First-principles data

- Ba3GdInS6 in R-3c, No. 167, (10-11)-oriented surface, top layer a half layer of In, then S: r2SCAN+rVV10 computed gap at face 1.20 eV